Calculations on Ba2Ca4HfO8 (#139) with revPBE0+SOC (remark: doubtful: the cell and its end members may not have kept one structure) yield a formation energy referenced to the Fm-3m phases of Ba6HfO8 and Ca6HfO8 of 134.4 meV per atom.